Mn₃CdTe₄ in P3̄m1, #164 (external pressure of 4.5 GPa) was studied in MACE-MPA-0 (machine-learned potential), where its volume equals 22.4 Å³/atom. Within GLLB-SC, rutile GeO2 in P42/mnm is found to have an average electron effective mass of 0.26 m_0. Within GGA-PBE, VInO3 in R3c is found to have a density ρ of 6.162 g/cc, an average nearest-neighbour interatomic distance of 2.032 Å, a length of lattice vector a of 5.346 Å, a c of 13.97 Å and an average nearest-neighbor distance at the 6-coordinate V site of 2.039 Å. ZrWS₄ in P6̄m2, #187 (+3% (0001) biaxial strain, out-of-plane dimension fixed) was studied in LDA (remark: doubtful: the k-mesh, or the interpolation on it, may be too coarse), where its average DOS within approximately ±0.2 eV of the Fermi level equals 0.198 states/eV per atom. Within MS2, MgY₂Se₄ in P3m1, #156 (external pressure of 1.5 GPa) is found to have a computed band gap of 0.39 eV. Within Tersoff (force field), a sheet of BN (+2% biaxial strain in its plane) (remark: without LO-TO splitting) is found to have a highest Γ-point phonon frequency of 1544 1/cm. GeTi₃O₈ in R3m, #160 was studied in AM05, where its formation enthalpy equals -2.67 eV atom⁻¹. Within r²SCAN, PtPd2Ni3Si3 in Amm2 is found to have an average DOS within approximately ±0.2 eV of the Fermi level of 0.239 states/eV per atom. Within LDA, Nb₃TiC₂N₂ in P3m1, #156 is found to have a computed band gap of 0.00 eV. HfSn₂SiO₈ in Cmm2, #35 (using the Sn₂GeSiO₈ cell parameters) was studied in PBE0, where its computed direct gap E_g,dir equals 5.356 eV. Within r²SCAN, TaNO in C2/m (+0.8% biaxial strain in the (001) plane) (remark: doubtful) is found to have a hole conductivity effective mass (directional harmonic mean) of 1.222 m_0. Within EAM (force field), NiPdCo₂Fe₂ in P4/mmm, #123 is found to have a bulk modulus of 167 GPa. ordered In₀.₅Al₀.₅N in P3m1, #156 was studied in GGA-PBEsol, where its length of lattice vector a equals 3.315 Å, its c equals 10.85 Å, its density ρ equals 5.460 g/cc and its average nearest-neighbour interatomic distance equals 1.972 Å. Within r²SCAN, EuSrHfZrO6 in F-43m is found to have a magnetic moment of 0.70 Bohr magnetons per atom. Within GFN1-xTB (tight binding), Ti₄WC₅ in R3̄m, #166 is found to have a volume of 9.5 Å³/atom. CuMnTe₂ in P3̄m1, #164 was studied in RPBE, where its lowest zone-centre optic mode frequency (negative when imaginary) equals 96.61 1/cm. WC-type NbN was studied in GGA-PBE, where its lowest zone-centre optic mode frequency (negative when imaginary) equals 505.2 1/cm. ordered In₀.₅Ga₀.₅P in P4̄m2, #115 (using the InGaAs₂ cell parameters) was studied in PET-OMAD-S (machine-learned potential), where its bulk modulus equals 41 GPa. Within SevenNet-l3i5+D3(BJ) (machine-learned potential), Au₂K₂GeSe₄ in Fddd, #70 is found to have a G_Hill of 6.18 GPa, a Hill Young's modulus E_H of 16.96 GPa, a Hill-averaged Poisson ratio of 0.372, a v_L (polycrystal) of 2.297 km s⁻¹, a shear sound speed (polycrystalline) of 1.038 km s⁻¹ and an elastic-constant Debye temperature T_D of 115.2 K. Within HSE06, In2GaAlAs4 in P-4m2 is found to have a computed band gap of 0.67 eV. Within SevenNet-l3i5 (machine-learned potential), Mn₂Na₂CS in P4mm, #99 (remark: doubtful: it relaxed to a cell whose proportions differ from the given one's by over 8%) is found to have a lowest zone-centre optic mode frequency (negative when imaginary) of 101.4 1/cm. 1T-IrTe₂ (ε_biax = +0.75% in the (112̄0) plane) was studied in r²SCAN+D3(BJ), where its length of lattice vector a equals 3.955 Å, its c equals 5.449 Å, its density ρ equals 10.13 g/cc, its average nearest-neighbour interatomic distance equals 2.656 Å, its shortest Te–X distance (X in the first shell) equals 2.656 Å and its distance from Te to its farthest first-shell neighbor equals 2.656 Å. As measured, unstrained IrTe2 (CdI2 type, P-3m1) has a = 3.93, c = 5.393 Å. As measured, unstrained IrTe2 (P-3m1) has a density of 10.3 g/cm³ (X-ray density). Within rev-vdW-DF2, ordered ZrSe₀.₇₅Te₁.₂₅ in Pm, #6 (using the Mo₄Se₃Te₅ cell parameters) is found to have an average nearest-neighbour interatomic distance of 2.730 Å and an average nearest-neighbor distance at the 6-coordinate Zr site of 2.797 Å. Within PET-OMAD-S+D3(BJ) (machine-learned potential), Sn3GeSi2N8 in Pm (+1% biaxial strain in the (001) plane) is found to have a volume of 13.2 Å³/atom. Within RPBE, Cu₂CaBaSi₂ in Pmm2, #25 is found to have a formation enthalpy of -0.30 eV atom⁻¹. GeSb2SeTe3 in Imm2 was studied in SevenNet-0 (machine-learned potential), where its volume equals 32.6 Å³/atom. Within GGA-PBEsol, ordered Hf₀.₇₅Zr₀.₂₅O₂ in Cmmm, #65 is found to have a volume of 10.6 Å³/atom. Within r²SCAN, ordered Zr₀.₄Ti₀.₆N in C2/m, #12 (+2% uniaxial strain parallel to [001]) is found to have a length of lattice vector a of 10.32 Å, a b lattice parameter of 3.087 Å, a c of 7.772 Å, a density ρ of 6.142 g/cc, an average nearest-neighbour interatomic distance of 2.144 Å and a shortest Ti–X distance (X in the first shell) of 2.108 Å. MgPb3O4 in I4mm (+2.25% biaxial strain in the (001) plane) was studied in LDA (remark: doubtful), where its hole conductivity effective mass (directional harmonic mean) equals 2.720 m_0. ScNa₃F₂Cl₄ in I4/mmm, #139 was studied in r²SCAN (remark: doubtful), where its average electron effective mass equals 2.56 m_0. A freestanding sheet of ReMoSe₄ (both in-plane lattice constants changed by +3%) was studied in GGA-PBEsol, where its electron work function equals 4.34 eV. Within GGA-PBE, Ge2SSe in R-3m is found to have a volume of 21.4 Å³/atom.